DFT results

compound  system  functional  remark  shortest bond length B-H [Å]  longest bond length B-H [Å]  bond length B-Cu (to the surface) [Å]  height above the adsorbate-free surface's top heavy atom [Å]
bare Cu$_2$O (111) substrate  B atom (in B2H6; bonded to 4 H, and to Cu of the surface) of reacted B2H6 (rearranged), adsorbate coverage of 0.81 per nm²  r²SCAN+rVV10  another termination may be more stable; the surface is metastable, as it has a lower form; includes a rearrangement of the slab; other products may be lower  1.19  1.28  2.10  1.5